Calculations on indium aluminum phosphide (In3Al2P5) [No. 119] with TASK yield a hole mass (harmonic mean over directions) of 0.315 m_e. With r2SCAN meta-GGA, we obtain for TiGeO4 [I-4m2] (-2.4% biaxial strain in the (001) plane) (remark: doubtful) a hole mass (harmonic mean over directions) of 2.477 m_e. With DFT-LDA, we obtain for potassium lithium titanium selenide (K2Li2TiSe4) [No. 21] a hole mass (harmonic mean over directions) of 0.709 m_e. With PBEsol+U+D3(BJ), we obtain for lithium hafnium bromide (Li2HfBr6) [No. 148] a hole mass (harmonic mean over directions) of 1.382 m_e. Calculations on Pb4SSe2Te [No. 160] with DFT (PBEsol) (remark: doubtful) yield a hole mass (harmonic mean over directions) of 0.104 m_e. Calculations on TlCu2BSe4 [No. 82] with mBJ (remark: doubtful) yield a hole mass (harmonic mean over directions) of 0.251 m_e. With DFT (PBEsol), we obtain for NbAlSrBaO6 [No. 216] (remark: doubtful) a hole mass (harmonic mean over directions) of 1.150 m_e. Calculations on Al4GaPSb4 [No. 160] with r2SCAN+SOC yield a hole mass (harmonic mean over directions) of 0.155 m_e. Calculations on CsTlTaSI5 [Imm2] with r2SCAN meta-GGA (remark: doubtful) yield a hole mass (harmonic mean over directions) of 0.967 m_e. Calculations on TaCaNO2 [No. 99] with r2SCAN meta-GGA (remark: doubtful) yield a hole mass (harmonic mean over directions) of 0.723 m_e. Calculations on HfSn2SiO8 [No. 35] with r2SCAN-L yield a hole mass (harmonic mean over directions) of 1.764 m_e. With DFT-LDA, we obtain for Cd3MgTe2SSe [No. 6] a hole mass (harmonic mean over directions) of 0.259 m_e and an energy of mixing from MgCd3S3Se and MgCd3Te3Se in the Pm structure of -2.253 meV/atom.